Within DFT (r2SCAN), BaMn2Cr2F12 [P-4m2] is found to have a calculated density of 3.71 g/cm³ and an E_coh of 4.75 eV per atom.